Computed values

crystal	space group	theory	DOS within ~0.2 eV of EF [states/eV per atom]
Hf3SSe3Te2	Cm, no. 8	mBEEF	0.071